Compound, Symmetry, System, Functional, Result, lab value
Hf₃N₈Si₃, "Pm, no. 6", -, DFT (PBE), density 6.416 g cm⁻³; nearest-neighbor distance averaged over all atoms 1.833 Å; length of lattice vector a 7.943 Å; lattice parameter b 3.181 Å; lattice parameter c 8.334 Å; lattice parameter β (conventional cell) 115.9 degrees, -
Mo4GaTe8, F-43m, +2% biaxial strain in the (001) plane, DFT (PBE), density 7.226 g cm⁻³; nearest-neighbor distance averaged over all atoms 2.654 Å; shortest Mo nearest-neighbour distance 2.644 Å; largest Mo–ligand distance in the first coordination shell 3.103 Å; ε⊥ (normal to the (001) plane) -1.580 %, -
CHfN₃Ta₃, "Amm2, no. 38", -, DFT (PBEsol), density 14.82 g cm⁻³; nearest-neighbor distance averaged over all atoms 2.185 Å; length of lattice vector a 3.124 Å; lattice parameter b 6.257 Å; lattice parameter c 8.887 Å; ⟨d⟩ from the Ta site to its 6 NNs 2.213 Å, -
AuZr₂, "I4/mmm, no. 139", -, DFT-LDA, density 10.47 g cm⁻³; nearest-neighbor distance averaged over all atoms 2.932 Å; length of lattice vector a 3.246 Å; lattice parameter c 11.42 Å; ⟨d⟩ from the Au site to its 8 NNs 2.932 Å, "a = 3.28, c = 11.6 Å (C11b)"
Pb₂SeTe, "P3m1, no. 156", -, DFT (PBE), density 6.276 g cm⁻³; nearest-neighbor distance averaged over all atoms 3.027 Å; length of lattice vector a 5.374 Å; lattice parameter c 6.569 Å; ⟨d⟩ from the Pb site to its 4 NNs 3.097 Å, -
CuNi, "P6̄m2, no. 187", -, DFT (PBEsol), density 9.436 g cm⁻³; nearest-neighbor distance averaged over all atoms 2.464 Å; length of lattice vector a 2.464 Å; lattice parameter c 4.092 Å; minimum distance from Ni to any other atom 2.464 Å, -
FLu₃Si₂, "P4̄m2, no. 115", -, DFT (PBEsol), density 7.926 g cm⁻³; nearest-neighbor distance averaged over all atoms 2.507 Å; length of lattice vector a 3.647 Å; mean radius of the first coordination shell around the lutetium site 2.507 Å, -
Zn7S6Se, R3m, -, DFT (PBE), density 4.186 g cm⁻³; nearest-neighbor distance averaged over all atoms 2.364 Å; length of lattice vector a 3.880 Å; lattice parameter c 66.55 Å; ⟨d⟩ from the Zn site to its 4 NNs 2.377 Å, -